Computed values

With GGA-PBEsol, we obtain for a (110) slab of CuBaAs (space group I4$_{1}$md, tetragonal) (9.4 Å thin film) an E$_{surf}$ of 0.6 J/m^2.

With GGA-PBEsol, we obtain for I substituting for Se (site 1 of 2) in Hg2Zn3S3Se2 (space group R3m) (1 in 8) a calculated gap between the highest occupied and lowest unoccupied levels of 0.000 eV.

Calculations on Co$_{3}$Rh$_{3}$Ir$_{3}$VTa$_{2}$ (space group P$\bar{1}$, triclinic) with r²SCAN yield a formation energy of -0.4 eV atom⁻¹.

Calculations on a (11$\bar{2}$0) slab of Ag$_{2}$KRbTe$_{2}$ (space group P$\bar{3}$m1, trigonal) (11.8 Å thin film) with r²SCAN yield a valence band maximum below the vacuum level of 4.5 eV.

Calculations on PdK$_{2}$Te$_{2}$ (space group Immm, orthorhombic) with r²SCAN yield a unit-cell edge length a of 4.017 Å, a lattice constant b of 7.940 Å, a unit-cell edge length c of 10.29 Å, a ρ$_{calc}$ of 4.452 g cm⁻³, an average nearest-neighbor distance ⟨d$_{NN}$⟩ of 3.014 Å and a shortest nearest-neighbor distance of 2.666 Å.

With r²SCAN, we obtain for a neutral vacant Rh site (Va$_\text{Rh}$) (next to 2 Pt and 10 Rh) in PtRh$_{5}$ (space group P$\bar{6}$2m, hexagonal) (36-atom host supercell, Rh-rich regime) a formation energy of 1.3 eV.

With GGA-PBEsol, we obtain for Ba substituting for K (Ba$_\text{K}$) in elpasolite AlLiK$_{2}$H$_{6}$ (1 of 8 replaced) (remark: doubtful) an energy of substitution of -0.1 eV.

Calculations on SnMg$_{2}$GeN$_{4}$ (space group Pc, monoclinic) with MACE-MPA-0 (machine-learned potential) yield a G$_{H}$ of 62.88 GPa, a Hill Young's modulus E$_{H}$ of 162.4 GPa and a Hill-averaged Poisson ratio of 0.291.

With r2SCAN+rVV10, we obtain for a neutral vacant Ni site (Va$_\text{Ni}$) in ZnNi$_{2}$Mn (space group P4/mmm, tetragonal) (calculated in a cell of 32 atoms) an electronic density of states near the Fermi level (within about 0.4 eV) of 0.360 states/eV per atom, a spin polarization P close to the Fermi level of -12.13 %, a net spin magnetic moment per cell of 39.17 μB and a maximum atom-resolved spin moment of 3.877 μB.

Calculations on a neutral interstitial N atom (N$_\text{i}$) in SrBa (space group P6$_{3}$/mmc, hexagonal) (36-atom host supercell, Ba-rich regime) with r²SCAN yield a formation energy of -1.5 eV.

With GGA-PBEsol, we obtain for SnPbLa$_{2}$O$_{6}$ (space group R3, rhombohedral) a mean atomic volume of 16 Å³ per atom.

Calculations on Sn$_{3}$Sb$_{2}$As (space group I4/mmm, tetragonal) with GGA-PBEsol (remark: without LO-TO splitting) yield a highest phonon wavenumber at q = 0 (without LO–TO splitting) of 145 cm^-1.